Simulation summary

At the PBEsol on r2SCAN geometries level, V substituting for Ta in amorphous Ta50Si20N30 (averaged over sites) (remark: not checked against measurements; a learned potential made the glass; sites were chosen for an easy hop of the host's atom) shows a vacancy binding energy, Eb, with a neighbouring Ta vacancy (positive if attractive) of -0.25 eV, a vacancy exchange barrier with a neighboring Ta vacancy of 1.36 eV and a ΔEa vs Ta self-diffusion, vacancy hop (barrier difference − binding) of -0.23 eV. According to r²SCAN, P_Ta in a-Ta50Si20N30 (averaged over sites) (remark: not checked against measurements; a learned potential made the glass; some hops don't start from their lowest state; some hops differ from the host atom's; only 2 sites gave a value; sites were chosen for an easy hop of the host's atom) has a vacancy binding energy, Eb, with a neighbouring Ta vacancy (positive if attractive) of 0.14 eV and a ΔEa vs Ta self-diffusion, vacancy hop (barrier difference − binding) of -1.71 eV. According to PBEsol on r2SCAN geometries, P on Ta's site in amorphous Ru37Ta37N26 (mean over sites) (remark: not checked against measurements; a learned potential made the glass; only 1 site gave a value; sites were chosen for an easy hop of the host's atom) has a vacancy binding energy, Eb, with a neighbouring Ta vacancy (positive if attractive) of 0.27 eV and a vacancy exchange barrier with a neighboring Ta vacancy of 1.44 eV.